DFT results

Calculations on Gd8Ta7WO32 (C2) with r²SCANh yield a band gap calculated with the r2SCANh hybrid functional of 1.78 eV.